Computed values

With HSE06 hybrid DFT, we obtain for a scandium-on-silicon substitution complexed with interstitial carbon in 4H-silicon carbide (Si(k) site, total magnetization 0 μ_B (q = +3) and 1 μ_B (q = +2)) (remark: the same atoms are lower as another defect; one charge is never the lowest (negative U); an unsure charge correction; such energies were too low in their lab check) a vertical photoluminescence energy for electron capture at charge +3 of 2.35 eV and a vertical optical ionization energy, hole to the valence band, initial charge state +3 of 0.79 eV. With r2SCAN meta-GGA, we obtain for a beryllium-on-gallium substitution complexed with a gallium monovacancy in wurtzite gallium nitride [P6₃mc] (M_tot = 2 μ_B at q = 0, M_tot = 3 μ_B at q = -1) (remark: the same atoms are lower as another defect; may be a broken-symmetry spin state; the spin is unsure; such energies were too low in their lab check) a vertical photoluminescence energy for electron capture at charge 0 of 1.61 eV, a Franck-Condon photoionization energy for electron release from charge -1 of 2.27 eV, a vertical emission energy for radiative hole capture at charge state -1 of 0.10 eV and a vertical optical ionization energy, hole to the valence band, initial charge state 0 of 0.75 eV. Calculations on Ga on Zr's site in monoclinic ZrO2 [P21/c] (net spin 3 μB at charge +2 and 2 μB at charge +1) with HSE06 hybrid DFT (remark: the same atoms are lower as another defect; such energies were too low in their lab check) yield a vertical photoluminescence energy for electron capture at charge +2 of 3.82 eV. Calculations on a bismuth-on-yttrium substitution in bixbyite yttrium oxide (Y site with 6 O ligands, mean bond length 2.28 Å, net spin moment 0 μB when the charge is +2 and 1 μB when it is +1) with HISS (remark: one charge is never the lowest (negative U); the host also self-traps holes; such values missed their lab check) yield a vertical emission energy for radiative hole capture at charge state +1 of 1.13 eV and a vertical optical ionization energy, hole to the valence band, initial charge state +2 of 4.14 eV. With r2SCAN meta-GGA, we obtain for a boron-vacancy complex in cubic diamond (carbon) (M_tot = 1 μ_B at q = 0, M_tot = 2 μ_B at q = -1) (remark: such energies were too low in their lab check) a vertical photoluminescence energy for electron capture at charge 0 of 2.83 eV, a Franck-Condon photoionization energy for electron release from charge -1 of 3.11 eV, a vertical emission energy for radiative hole capture at charge state -1 of 1.25 eV and a vertical optical ionization energy, hole to the valence band, initial charge state 0 of 1.52 eV. With r2SCAN meta-GGA, we obtain for a calcium-on-aluminum substitution complexed with a hydrogen interstitial in wurtzite aluminum nitride (M_tot = 1 μ_B at q = -1, M_tot = 0 μ_B at q = -2) (remark: one charge is never the lowest (negative U); the pair isn't bound at some charges; such energies were too low in their lab check) a vertical photoluminescence energy for electron capture at charge -1 of 1.30 eV, a Franck-Condon photoionization energy for electron release from charge -2 of 3.58 eV, a vertical emission energy for radiative hole capture at charge state -2 of 1.33 eV and a vertical optical ionization energy, hole to the valence band, initial charge state -1 of 3.60 eV. Calculations on a strontium-on-lanthanum substitution in hexagonal lanthanum oxide [P3̄m1] (M_tot = 1 μ_B at q = 0, M_tot = 0 μ_B at q = -1) with DD-r²SCAN (remark: the same atoms are lower as another defect; such values missed their lab check) yield a vertical photoluminescence energy for electron capture at charge 0 of 3.92 eV. With r2SCAN meta-GGA, we obtain for a rhodium-on-indium substitution in bixbyite indium oxide [Ia3̄] (In site with 6 O ligands, mean bond length 2.18 Å, net spin moment 2 μB when the charge is +2 and 1 μB when it is +1) (remark: such energies were too low in their lab check) a vertical photoluminescence energy for electron capture at charge +2 of 0.96 eV. Calculations on a tin-on-hafnium substitution complexed with a hydrogen interstitial in m-hafnium oxide (M_tot = 1 μ_B at q = -2, M_tot = 0 μ_B at q = -3) with HSE06 hybrid DFT (remark: one charge is never the lowest (negative U); the pair isn't bound at some charges; the host also self-traps holes; such energies were too low in their lab check) yield a vertical emission energy for radiative hole capture at charge state -3 of 3.13 eV and a vertical optical ionization energy, hole to the valence band, initial charge state -2 of 5.56 eV. With HISS, we obtain for Al on Ga's site next to a vacancy of O in beta-Ga2O3 [C2/m] (on the Ga site with 6 O neighbours at a mean 2.00 Å and the O site with 3 Ga neighbours at a mean 1.87 Å, net spin 1 μB at charge +1 and 0 μB at charge 0, in a metastable form at charge +1) (remark: one charge is never the lowest (negative U); the pair isn't bound at some charges; the host also self-traps holes; such values missed their lab check) a vertical emission energy for radiative hole capture at charge state 0 of 1.27 eV and a vertical optical ionization energy, hole to the valence band, initial charge state +1 of 4.30 eV. With HSE06 hybrid DFT, we obtain for a ruthenium-on-titanium substitution in rutile titanium dioxide (net magnetization 3 μB (q = +1), 2 μB (q = 0), metastable geometry for q = +1) (remark: depends on the cell's size; such energies were too low in their lab check) a vertical photoluminescence energy for electron capture at charge +1 of 0.98 eV and a Franck-Condon photoionization energy for electron release from charge 0 of 2.69 eV.